First-principles data

Calculations on Co₂GeS₄ [#121] with HSE06 (remark: doubtful: it relaxed to a cell whose proportions differ from the given one's by over 8%) yield a formation energy from the elements of -0.70 eV per atom. With r2SCAN, we obtain for La₂SnTe [#166] a formation energy from the elements of -1.43 eV per atom.